Simulation summary

We ran DD-r2SCAN on a defect pair of O-site S and O-site S (S_O–S_O) in m-HfO2 (in its lowest form at each charge) (remark: not checked against measurements) and found that its lowest principal elastic dipole moment at charge 0 (positive sign: defect expands the lattice) is -3.1 eV, its middle principal value of the elastic dipole tensor Pij at q = 0 (positive = expands the crystal) is 21.3 eV and its largest principal value of the elastic dipole tensor in charge state 0 (positive for lattice expansion) is 33.2 eV.
We ran DD-r2SCAN on a defect pair of Si-site Mg and Si-site Ti (Mg_Si–Ti_Si) in 4H-SiC in P6_3mc (in its lowest form at each charge) (remark: not checked against measurements) and found that its lowest principal value of the elastic dipole tensor for q = -1, EF = E_VBM (positive = expansive) is 13.5 eV, its elastic dipole P_mid (intermediate eigenvalue, positive for outward expansion of the crystal), charge -1, EF = VBM is 21.2 eV and its P1 in the -1 charge state for EF = Ev (elastic dipole principal values ordered P1 ≥ P2 ≥ P3, positive for dilatation of the crystal) is 22.4 eV.
We ran DD-r2SCAN on a defect pair of Ga-site Mg and N-site P (Mg_Ga–P_N) in hexagonal GaN (in its lowest form at each charge) (remark: not checked against measurements) and found that its lowest principal elastic dipole moment at charge 0 (positive sign: defect expands the lattice) is 12.8 eV, its middle principal value of the elastic dipole tensor Pij at q = 0 (positive = expands the crystal) is 25.2 eV and its largest principal value of the elastic dipole tensor in charge state 0 (positive for lattice expansion) is 25.2 eV.
We ran DFT-HSE06 on a defect pair of Al-site Be and N-site C (Be_Al–C_N) in wurtzite AlN in P6_3mc (in its lowest form at each charge) (remark: not checked against measurements) and found that its lowest principal elastic dipole moment at charge 0 (positive sign: defect expands the lattice) is 0.2 eV, its middle principal value of the elastic dipole tensor Pij at q = 0 (positive = expands the crystal) is 2.0 eV and its largest principal value of the elastic dipole tensor in charge state 0 (positive for lattice expansion) is 2.0 eV.